First-principles data

| formula | case | functional | remark | nuclear quadrupole coupling constant C_Q of ²H [MHz] | asymmetry parameter η of the electric field gradient tensor |
|---|---|---|---|---|---|
| amorphous InGaZnO4 | H atom (of a hydroxyl; nearest O at 0.988 and 1.87 Å; its O has Ga at 1.90 Å (which has 4 O), In at 2.25 Å (6 O)) at interstitial H (charge -1; as a hydroxyl; nearest metals Ga at 2.4 Å, In at 2.6 Å, Ga at 2.7 Å, Zn at 2.8 Å and In at 3.3 Å) | r2SCAN meta-GGA | such values missed their lab check, which had only other elements; a learned potential made the glass; it may ionize in a larger cell; metals trap two of the electrons, and in HSE06 such forms are almost never as stable as charge +1 | 0.230 | 0.08 |